1. orthorhombic HfMoSi in Pnma, [100], [010] shear strain component = +3.38%: PBEsol mean distance to the nearest neighbour 2.549 Å, shortest distance from Si to its first shell of neighbours 2.486 Å, longest distance from Si to its first shell of neighbours 2.879 Å
2. tetragonal LiBSiO4 in I-4: PBEsol static dielectric constant 6
3. orthorhombic Ba2TiPbO6 in Amm2: r2SCAN volume 15 Å³/atom
4. tetragonal Mn4H5 in P-42m: PBE net magnetic moment 1.3 μB/atom
5. tetragonal Li2PbNBi in P4mm: PBEsol density of states within about 0.2 eV of the Fermi level 0.114 states/eV per atom
6. orthorhombic Mg2TlAlCl8 in Cmmm, at 1 GPa: PBE+D3 theoretical smallest direct gap 2.626 eV
7. orthorhombic TaNbCN in Pmm2: r2SCAN transverse speed of sound in a polycrystal 4.137 km/s, elastic Debye temperature 611.9 K
8. cubic GaCoO3 in Pm-3m: r2SCAN (remark: doubtful) largest spin moment on one atom 1.595 μB